Simulation summary

Compound & Symmetry & Case & Method & Remark & Result \\
\hline
bare (111)-oriented Ir & - & band of the symmetric W-Cl stretch of Cl bonded to Ir and W (one mode per cell) at the reacting site after the step WCl5 → WCl4* + Cl*, cell area 1.0 nm² & r²SCAN+rVV10 & such values missed their lab check in r2SCAN+rVV10; the product may have lower forms & harm. freq. 303 cm-1 \\
α-cristobalite SiO2(101) with 4.9 single silanols per nm² & - & band of the O-H stretch of OH bonded to Si and Zr (one mode per cell) at the reacting site after the step Zr-O-H* + Hf(NMe2)4 → Zr-O-Hf(NMe2)3* + HNMe2 (earlier: ZrCl4 binds at O-H and loses Cl as HCl, then H2O replaces the grafted group's Cl with OH, releasing HCl (three times)), 1.6 nm² cell & r²SCAN+rVV10 & such values missed their lab check in r2SCAN+rVV10; the product may have lower forms & harm. freq. 3625 cm-1; Morse-corrected vibrational frequency 3430 cm-1; harmonic frequency of the deuterated isotopologue (D replacing H) 2640 cm-1 \\
GaN & - & S$_\text{N}$–Zn$_\text{Ga}$ center, charge 0, Cs symmetry, local vibrational mode: the 3rd highest of 3, in a phonon gap & DFT (r2SCAN) & its lab check passed, but had no case like this & harm. freq. 382 cm-1; harmonic LVM frequency with the defect's S as S-34 instead of S-32 374 cm-1 \\
3C-SiC & F-43m & vacancy of C next to interstitial H, 3C polytype, charge 0, C2v symmetry, local vibrational mode: the 2nd highest of 2, a bend or wag of H across its bonds to Si and Si & HSE06 at r²SCAN's lattice & - & harm. freq. 1066 cm-1 \\
bare (0001)-oriented Ru & - & band of the Mo-Cl stretch of Cl bonded to Mo (mixed with the Ru-O stretch of O bonded to Mo and Ru; one mode per cell) at the reacting site before the step MoO2Cl* → MoO2* + Cl* (earlier: MoO2Cl2 dissociates at its bond to Cl), cell area 1.0 nm² & r²SCAN+rVV10 & such values missed their lab check in r2SCAN+rVV10 & harm. freq. 402 cm-1 \\
rhombohedral LaAlO$_{3}$ & - & N$_\text{O}$–Vac$_\text{La}$ center, charge +1, C1 symmetry, local vibrational mode: the 2nd highest of 2 found about its light atoms, an asymmetric O-N-O stretch & RPBE at r²SCAN's lattice & its lab check passed, but had no case like this & harm. freq. 846 cm-1 \\
hydroxylated monoclinic HfO2(-111), with 2.3 terminal OH and 2.3 bridging OH per nm² & - & band of the antisymmetric Si-Cl stretch of Cl bonded to Hf and Si (mixed with the antisymmetric Hf-O stretch of O bonded to three Hf and Si; antisymmetric Hf-O stretch of OH bonded to two Hf; one mode per cell) at the reacting site after the step O-H* + SiCl4 → O-SiCl3* + HCl, 1.3 nm² cell & r²SCAN+rVV10 & such values missed their lab check in r2SCAN+rVV10; the product may have lower forms; less sure, as it couples to atoms that were held & harm. freq. 433 cm-1; harmonic frequency of the deuterated isotopologue (D replacing H) 427 cm-1 \\
(0001) face of beta-Si$_{3}$N$_{4}$ carrying 6.0 NH$_{2}$ sites and 6.0 NH sites per nm² & - & band of the antisymmetric Si-N stretch of NH2 bonded to two Si (one mode per cell) at the reacting site before the step N-MoCl4* + NH3 → N-MoCl3(NH2)* + HCl (earlier: MoCl5 binds at N-H and loses Cl as HCl; one surface proton had also moved), cell area 1.5 nm² & r²SCAN+rVV10 & such values missed their lab check in r2SCAN+rVV10; less sure, as it couples to atoms that were held & harm. freq. 713 cm-1; harmonic frequency of the deuterated isotopologue (D replacing H) 664 cm-1 \\
hydroxylated α-Al2O3(0001), with 15.3 bridging OH per nm² & - & band of the C-O stretch of CO bonded to Ru (the higher in wavenumber of 2 such; one mode per cell) at the reacting site after the step Ru(dmbd)(CO)3 → Ru(dmbd)(CO)2* + CO (dmbd = 2,3-dimethylbutadiene), 1.4 nm² cell & DFT (PBEsol) & such values missed their lab check in r2SCAN+rVV10; the product may have lower forms & harm. freq. 1998 cm-1 \\
adsorbate-free Ge(001)-(2x1) & - & band of the twist of BH2 bonded to two Ge (one mode per cell) at the reacting site after the step BH3(g) → BH2* + H* (at the two atoms of one dimer (bare Ge and bare Ge)), cell area 2.6 nm² & r²SCAN+rVV10 & other bonds also changed, which the equation doesn't show; the product may have lower forms & harm. freq. 678 cm-1; harmonic frequency of the deuterated isotopologue (D replacing H) 486 cm-1 \\
amorphous InGaZnO4 with 6.9 OH per nm² & - & gain peak (mostly the O-H stretch of hydrogen-bonded OH bonded to Al and In) in the infrared difference spectrum (after less before, reacting groups only, field normal to the surface, 20 cm-1 line width) of the step O-AlCl2* + H2O → O-AlCl(OH)* + HCl (earlier: AlCl3 monomer binds at O-H and loses Cl as HCl), 1.2 nm² cell & r²SCAN+rVV10 & such values missed their lab check in r2SCAN+rVV10; one small patch, and a learned potential made the glass; noisy force constants; the product may have lower forms & harm. freq. 3307 cm-1 \\
bare (110)-oriented Mo & - & band of the bend of CH bonded to two C and Mo (mixed with the C-C stretch of CH bonded to two C and Mo; bend of CH bonded to two C and two Mo; the higher in wavenumber of 2 such; one mode per cell) at the reacting site before the step C5H5* → C5H4* + H* (earlier: Cp is adsorbed alone), cell area 1.1 nm² & DFT (PBEsol) & such values missed their lab check in r2SCAN+rVV10 & harm. freq. 1306 cm-1 \\